CaGaAsO (P63mc, #186), on the lattice of CaAlAsO by r²SCAN (remark: without LO-TO splitting) -> ω_max(Γ) 651 cm-1
B2 CoGa (Pm-3m, #221), at 9 GPa by PET-OMAD-S (machine-learned potential) (remark: without LO-TO splitting) -> ω_max(Γ) 263 cm-1
CaMn2As2 (P21/m, #11) by MS0 -> density of states within about 0.2 eV of the Fermi energy 0.534 states/eV per atom, spin polarisation in the vicinity of the Fermi level -9.01 %, largest atomic spin magnetic moment 3.413 μ_B
Hf2PdAu3 (P4mm, #99) by PBEsol -> room-temperature resistivity 19.3 μΩ·cm
YAsO3 (R3m, #160) by PBEsol -> total (electronic + ionic) dielectric constant 7.4
Mg2YSi2 (P4/mmm), +1.6% biaxial strain in the (001) plane, other dimensions held by PBEsol -> softest optical mode frequency at q = 0 (negative if unstable) 135.8 cm-1
AgTaCl6 (R-3) by HISS (remark: without LO-TO splitting) -> ω_max(Γ) 393 cm-1
Ag2ZrP2 (P-3m1, #164) by PBEsol -> softest optical mode frequency at q = 0 (negative if unstable) 99.84 cm-1
NbVFe (Imma) by HSE06 -> compression modulus 238 GPa
Nb2RuNi (P4/mmm, #123) by HISS -> calculated band-gap energy 0.00 eV
CaSnN2 (P4/nmm, #129) by r²SCAN (remark: doubtful: two programs disagree under PBEsol) -> total (electronic + ionic) dielectric constant 51.4
Hf3NbCN3 (Pm-3m) by PET-OMAD-S (machine-learned potential) -> speed of sound (longitudinal, polycrystalline) 6.159 km/s, aggregate shear-wave velocity VS 3.553 km/s, Debye temperature (elastic) 522.3 K
Ga2BNSb2 (Imm2) by PBEsol -> E_form 0.09 eV per atom
HfPtZn (Cmcm, #63) by HSE03 -> calculated band-gap energy 0.00 eV
TaAsO (P21/c) by SevenNet-0 (machine-learned potential) -> average volume per atom 15.8 A^3/atom
TlInPBi (Cc, #9) by MACE-MPA-0 (machine-learned potential) -> E_form 0.06 eV per atom
Hg2Zn3Se4Te (R3m), +1% biaxial strain in the (0001) plane, other dimensions held by PBEsol -> elastic strain energy 1.960 meV/atom, average in-plane stress (tensile positive) 1.183 GPa
W6IrNi (Pm-3, #200) by rev-vdW-DF2 -> E_form 0.05 eV per atom
Mg2HgTe3 (Cc, #9) by LDA -> hole effective mass mh* harmonically averaged over directions 0.261 m_e
W3Hg (Pm-3n, #223) by HSE06 (remark: without LO-TO splitting) -> ω_max(Γ) 187 cm-1
Ag2ZnSiSTe3 (Cm, #8) by HSE06 -> largest normal-mode wavenumber at the simulation cell's Brillouin-zone center 452.1 cm-1
Ba2CuO2F2 (I4/mmm, #139) by PBEsol+DMFT -> largest long-lived d-shell local moment in the paramagnetic state 0.780 μ_B, maximum instantaneous local moment of a d shell 0.910 μ_B
B2Al2P3As (P3m1, #156) by r2SCAN+rVV10 -> hole effective mass mh* harmonically averaged over directions 0.359 m_e
zirconium disulfide (Fd-3m, #227) by HSE06 -> calculated band-gap energy 1.25 eV [expt.: ZrS2 (P-3m1): band gap 1.82 eV]